r2SCAN on HSE06 geometries run on wurtzite gallium(III) nitride, pair made of a Mg atom occupying a Ga lattice site and a F interstitial defect, charge -1, spin 1/2, about Cs symmetry, nucleus: Ga with 4 N at 1.89 to 1.96 Å, 1.89 Å from the atom with the most spin finished: ⁶⁹Ga quadrupole coupling constant = 18.5 MHz, integrated spin magnetization in the atom's Voronoi volume = -0.004 electrons